Formula, System, Functional, Remark, Result
the reaction CH3CH2C(O)CHCCHC* → CH3CHC(O)CHCCHC* + H* on Ru(0001), -, optB88-vdW//rev-vdW-DF2, the same calculation in rev-vdW-DF2 missed its lab check, activation energy from the adsorbed reactant 0.48 eV
diamond cubic Si, "substitutional Ta impurity, charge -1, spin 1, about Td symmetry, nucleus: Ta with 4 Si at 2.49 Å, part of the defect and with the most spin", DD-PBE0 on HSE06 geometries, -, net unpaired spin inside the atomic Voronoi polyhedron 1.086 electrons
bare Cu(111), "reaction Hf(OtBu)4 → C16H35HfO4* + H* (by C-H scission; Hf(OtBu)4 = tetrakis(tert-butoxo)hafnium) at a full inhibitor layer of ethanol (bound by EtOH → C2H5O* + ½ H2; 4.7 per nm²), less one molecule per cell,, 1.48 nm² cell, gas at 10 Pa", transition-state theory on optB88-vdW//r2SCAN+rVV10, "not checked against measurements; the inhibitors move aside, over an unknown barrier; with estimated vibrations", decadic logarithm of the rate coefficient in s⁻¹ for reaction out of the adsorbed state at 250 °C -3.7
W(110) (clean surface), "reaction Ru(tmm)(CO)3 → C7H5O3Ru* + H* (by C-H scission; Ru(tmm)(CO)3 = tricarbonyl(trimethylenemethane)ruthenium) at a full inhibitor layer of (dimethylamino)trimethylsilane (bound by SiMe3(NMe2) → SiC5H14N* + ½ H2; 2.0 per nm²), less one molecule per cell,, 1.48 nm² cell", r2SCAN+rVV10, -, Bader charge on the reacting C atom in the transition state -0.62 e; Bader charge on the reacting H atom in the transition state -0.16 e
cluster of 4 Bi atoms on a 1L h-BN sheet, "lowest form found, unreacted with the surface", r2SCAN+rVV10, this method missed its lab check, "binding energy per atom relative to isolated adatoms (positive = bound) 1.91 eV; adatom detachment energy (one atom, final state an isolated adatom) 3.29 eV; E_b/n relative to isolated gas-phase atoms (positive = bound) 2.09 eV; binding energy relative to separate adsorbed clusters of 2 and 2 atoms (positive if bound) 3.19 eV"
polar orthorhombic (Pca21) ZrO2 with Ba on 3.12% of the cation sites and compensating vacancies on 1.56% of the O sites, "(111) film at +2% biaxial strain, one quasi-random Zr31BaO63 cell, lowest unconstrained path found for polarization reversal in 32 formula units", PBEsol, not checked against measurements, ferroelectric switching barrier 28.5 meV per formula unit
gaseous Zr(MeCp)2Me⁺, "singlet, cation of: methylbis(methylcyclopentadienyl)zirconium", ωB97X-D3(BJ), -, zero-point vibrational energy 7.101 eV
O vacancy near the interface of orthorhombic Hf0.5Zr0.5O2(100) on amorphous SiO2, "0.3 Å into the orthorhombic Hf0.5Zr0.5O2 from interface 1, total charge 0, reaction: the O vacancy + H2 → 2 H on its cations", r2SCAN, one path at one site in one model; the bonds that change differ from those named; the reactants have a lower arrangement; only H's modes are counted; not checked against measurements, "ZPE correction to E_a,fwd with ordinary hydrogen (protium) -0.039 eV; zero-point energy of the transition state minus that of the reactant state, with deuterium -0.028 eV; ΔE_ZPE,rev (H) -0.100 eV; ΔZPE‡_rev (D) -0.071 eV; zero-point vibrational energy (ZPVE) correction to the energy of reaction, with H 0.061 eV; ZPE(final state) − ZPE(initial state), D isotope 0.043 eV"
SiCl2* dissociation to SiCl* + Cl* at the (110) surface of molybdenum, -, harmonic transition-state theory on r2SCAN+rVV10//rev-vdW-DF2, the same calculation in rev-vdW-DF2 missed its lab check on barriers; further bonds break past the saddle, "log10 of the rate constant of the forward reaction in s⁻¹ at 200 °C 12.3; log10 of the rate constant of the forward reaction in s⁻¹ at 300 °C 12.4; log10 of the rate constant of the forward reaction in s⁻¹ at 400 °C 12.4; 300 °C reverse rate constant per site at unit coverages, log10(k/s⁻¹) -0.5; log10 of the fraction of gas-phase collisions with the surface that lead to reaction at 300 °C 0.0"
gaseous GaMe2(NEt2), name: (diethylamido)dimethylgallium, B2GP-PLYP-D3(BJ)//ωB97X-D3(BJ), not checked against measurements, adiabatic IP 7.28 eV
rutile-type TiO2 with 1 substitutional Al on the Ti sublattice and 1 interstitial H per 8-formula-unit cell, "lowest arrangement found, (001) film at +2% biaxial strain, space group P1, the ideal rutile cell's axes a ≤ b, single domain at 0 K and fixed strain", r2SCAN+rVV10 with PBEsol's Born charges and ε∞, this method missed its lab check; undoped rutile TiO2 comes out much too soft, mean static relative permittivity 105; out-of-plane ε(0) 145; static dielectric constant along a 88.6; b-axis static dielectric constant 80.4; zero-frequency relative permittivity for E ∥ c 145
the reaction cyclo[C(CHCH)CHCHCHCH]* → cyclo[C(CHC)CHCHCHCH]* + H* on Ir(111), -, r2SCAN+rVV10//rev-vdW-DF2, not checked against measurements, "reaction energy E_rxn, non-interacting separate adsorbates 0.03 eV"